We ran r2SCAN on MgZn2-type ZrRe2 and found that its formation enthalpy is -0.41 eV atom⁻¹.
We ran HSE06+D3 on monoclinic ordered Hg0.5Cd0.5O (No. 12) and found that its formation enthalpy is -0.70 eV atom⁻¹.
When tetragonal Ba4Mg2Ta2O11 (No. 139) (non-spin-polarized) is calculated with r2SCAN, the formation enthalpy is -3.17 eV atom⁻¹.
We ran r2SCAN on rhombohedral Ca5CdSn3 (No. 166) and found that its formation enthalpy is -0.63 eV atom⁻¹.